Computed values

Crystal; Space group; Method; Remark; Result
Na3Np3PuS8; R-3m; r2SCAN meta-GGA; -; "average Bader volume per Na atom 9.7 Å³; average Bader volume per Np atom 20.7 Å³; average Bader volume per Pu atom 19.5 Å³; average Bader volume per S atom 33.3 Å³"
YMg4In2; P42/mnm; r2SCAN meta-GGA; elastically unstable; mass density 4.10 g/cc
YCo4In; F-43m; r2SCAN meta-GGA; -; "first-neighbor distance r(Co–Co) 2.49 Å; Co–In nearest-neighbor distance 2.94 Å; Y–Co nearest-neighbor distance 2.94 Å"
Ba5(O2)(PO4)3; P63/m; r2SCAN meta-GGA; -; "elastic stiffness constant C11 102 GPa; elastic stiffness constant C12 51.6 GPa; elastic stiffness constant C13 49.8 GPa; elastic stiffness constant C33 131 GPa; elastic stiffness constant C44 26.5 GPa"
Sc2ZrRu3; P-3m1; r2SCAN meta-GGA; -; "Re εr at 633 nm wavelength 7.5; imaginary permittivity ε″ at 633 nm 17"
HfTa2N; P4/nmm; r2SCAN meta-GGA; -; "unscreened Drude plasma energy 4.76 eV; minimum unscreened ħω_p over polarizations 3.82 eV; lowest plasmon energy 20.83 eV; Q_LSP (−ε′/ε″) at 633 nm 0.58; αs (opaque sample) 37 %; daylight transmission at 10 nm thickness 32 %"
LiEuW2O8; P2/c; r2SCAN meta-GGA; -; "Eu-site μ_spin magnitude (incl. SOC) 5.90 μB; total spin moment M_spin with spin–orbit coupling (SOC) 5.98 μB per formula unit"
YPd5Ga; P4/mmm; r2SCAN meta-GGA; -; (ρλ)_max (worst transport axis) 18.0 ×10⁻¹⁶ Ω m²